Computed values

compound; space group; case; method; remark; work function φ [eV]
tetragonal TiHfCN; P4/mmm, #123; (110) surface plane, 8.8 Å thick film; r2SCAN+rVV10; -; 3.12
orthorhombic intermetallic Mn5Al; Cmmm, #65; (100) surface plane, 3.9 Å thick film; HSE06 hybrid DFT; doubtful; 4.37
tetragonal intermetallic NbRhAu; I4mm, #107; (110) surface plane, 7.1 Å thick film; r2SCAN+SOC; -; 4.80
lanthanum silver silicide (La2AgSi); -; (010)-cut slab, slab thickness of about 9 Å, indexed in the ordered cell, Ag atoms nearest the surface replaced with Cu; r2SCAN meta-GGA; -; 2.73
Ti4Ir2Co; R-3m; (10-11) surface, 10.9 Å film; GGA-PBEsol; -; 3.75
hexagonal Zr4SnC2Se; P-6m2, #187; (11-20) surface plane, 5.1 Å thick film; GGA-PBEsol; -; 3.52
trigonal intermetallic Pd2Ag7; P-31m, #162; (10-10) surface plane, 17.0 Å thick film; r2SCAN meta-GGA; -; 4.21
hexagonal intermetallic CaY3; P-6m2, #187; (11-20) surface plane, 3.6 Å thick film; GGA-PBEsol; doubtful: the cells may differ in a second way, such as a distortion that only some of them made, so their differences needn't come from the stated change; 2.77
rhombohedral intermetallic BaMg2Au; R3m, #160; (11-20) surface plane, 9.6 Å thick film; AM05; -; 2.01
orthorhombic intermetallic Ba2SnBi2; Immm, #71; (010) surface plane, 11.1 Å thick film; HSE06 hybrid DFT; -; 3.64
Hf3ZrIn3; P63/m; (0001) surface, 12.5 Å film; HISS; -; 4.25
rhombohedral barium nickel silicide (BaNi2Si); R-3m, #166; (10-10) surface plane, 11.6 Å thick film; HISS; -; 2.97
tetragonal silver selenide (Ag5Se4); I4/m, #87; (101) surface plane, 11.8 Å thick film; vdW-DF-C09; doubtful: the cells may differ in a second way, such as a distortion that only some of them made, so their differences needn't come from the stated change; 5.38
HfTaS2Se2; Cm; sheet, 2 layers; r2SCAN+rVV10; doubtful; 4.99
orthorhombic intermetallic Ti2Ta2Zn; Fmmm, #69; (010) surface plane, 8.7 Å thick film; GGA-PBEsol; -; 4.47
rhombohedral yttrium tin carbide (Y2SnC); R-3m, #166; (11-20) surface plane, 3.6 Å thick film; r2SCAN+D3(BJ); -; 2.71
tetragonal In2SbSe; P4/mmm, #123; (110) surface plane, 11.9 Å thick film; DFT-LDA; -; 4.64
tetragonal LaRhPdSbAs; P4/nmm, #129; (100) surface plane, 13.4 Å thick film; r2SCAN+SOC; -; 4.14
tetragonal strontium cobalt germanide (SrCo4Ge6); I-42m, #121; (001) surface plane, 12.8 Å thick film; HSE06 hybrid DFT; -; 4.04
VTaCSe2; -; Br substituting for Se (next to 3 Ta) in a sheet, 25% Br; HSE06 hybrid DFT; doubtful; 4.29
TaGeSb; -; (100)-cut slab, ≈7-Å-thick layer, indices in the ordered crystal's lattice basis; DFT-LDA; -; 4.66
monoclinic NbW2S3Te3; Cm, #8; free-standing 2D crystal, 1L; rev-vdW-DF2; doubtful; 4.98
tetragonal tantalum silicide (Ta3Si); I-4, #82; (110) surface plane, 14.4 Å thick film; TASK; -; 3.39
TiBi2; Fddd; (010) surface, 10.1 Å film; r2SCAN meta-GGA; -; 4.20
cubic intermetallic Y2RuNi; Fm-3m, #225; (110) surface plane, 9.5 Å thick film; vdW-DF3-opt2; -; 3.69
tetragonal intermetallic Sc5CoAg4; P4/mmm, #123; (110) surface plane, 9.2 Å thick film; HSE06 hybrid DFT; doubtful; 3.50
TiAl; R-3m; (0001) surface, 9.1 Å film; DFT-LDA; -; 4.54
intermetallic Pd4AgSn; -; (100)-cut slab, slab thickness of about 8 Å, indexed in the ordered cell, Pd atoms nearest the surface replaced with Cu; TM; -; 4.44
orthorhombic intermetallic Sc3NiZn2; Cmmm, #65; (010) surface plane, 13.7 Å thick film; HSE06 hybrid DFT; -; 3.93
orthorhombic lanthanum ruthenium boride (LaRu2B2); Fddd, #70; (010) surface plane, 9.1 Å thick film; GGA-PBEsol; -; 4.05
tetragonal intermetallic CoNi2Zn; I4/mmm, #139; (100) surface plane, 5.3 Å thick film; GGA-PBEsol; -; 4.84
rhombohedral cobalt palladium silicide (CoPdSi4); R-3m, #166; (11-20) surface plane, 7.7 Å thick film; r2SCAN meta-GGA; -; 4.97